First-principles data

compound & symmetry & case & method & remark & result \\
\hline
amorphous In-Ga mixed oxide with a molar In-to-Ga ratio of 1:1 & - & O atom (bonded to 2 In and 1 Ga at 1.88 to 2.19 Å), quenched, defect-free, sample ID 2 & HSE06 on r2SCAN geometries & such values missed their lab check; a learned potential made the glass & quadrupole coupling C_Q of ¹⁷O 5.78 MHz \\
Mo & Im-3m & Cd on Mo's site at the top of the slip by 1/2[11-1] on (112) & RPBE on r2SCAN geometries & not checked against measurements & segregation energy (on the site nearest the fault plane, negative if bound) -0.789 eV \\